Crystal; Space group; Method; Calculated band gap in the presence of spin-orbit coupling [eV]
RuCr2Ta3; P4/mmm, no. 123; r2SCAN meta-GGA; 0.00